First-principles data

At the MS2 level, a two-dimensional (2D) nanosheet of VReSe$_{4}$ (remark: doubtful: it includes the strain energy of another functional's geometry) shows a ΔE$_{f}$ of -0.58 eV per atom.
According to GGA-PBE, ordered CoGe$_{0.5}$Si$_{0.5}$ [P2$_{1}$] has a ΔE$_{f}$ of -0.37 eV per atom.
At the RPBE level, ordered Ge$_{0.5}$Si$_{0.5}$O$_{2}$ [Pmn2$_{1}$] (remark: doubtful: it includes the strain energy of another functional's geometry) shows a ΔE$_{f}$ of -1.86 eV per atom.
According to r2SCAN+D3(BJ)-ATM, SrHfO$_{3}$ [Pnma] has a ΔE$_{f}$ of -3.70 eV per atom. As measured, it has a formation enthalpy of -426.26 kcal/mol, or -3.6969 eV/atom (298 K).
At the r2SCAN meta-GGA level, Y2Ni2BiSb [R3m] (remark: doubtful: it includes the strain energy of another functional's geometry) shows a ΔE$_{f}$ of -0.88 eV per atom.
At the GGA-PBE level, YScSi$_{2}$O$_{7}$ [C2] (remark: doubtful: it includes the strain energy of another functional's geometry) shows a ΔE$_{f}$ of -3.15 eV per atom.
According to r2SCAN meta-GGA, SnGe$_{2}$N$_{4}$ [P2$_{1}$/m] has a ΔE$_{f}$ of 0.00 eV per atom.
According to DFT-LDA, VMoN2 [P-3m1] has a ΔE$_{f}$ of -1.42 eV per atom.
According to GGA-PBE, HgZnSeTe [R3m] (remark: doubtful: it includes the strain energy of another functional's geometry) has a ΔE$_{f}$ of -0.29 eV per atom.
At the GGA-PBEsol level, Hf$_{3}$Ru$_{3}$BiP$_{2}$ [P$\bar{6}$] shows a ΔE$_{f}$ of -0.77 eV per atom.
According to revPBE, Ge$_{2}$Si [I$\bar{4}$m2] (remark: doubtful: it includes the strain energy of another functional's geometry) has a ΔE$_{f}$ of 0.03 eV per atom.
According to PET-OMat-S (machine-learned potential), MoReS$_{4}$ [Cm] (remark: doubtful: it includes the strain energy of another functional's geometry) has a ΔE$_{f}$ of -0.59 eV per atom.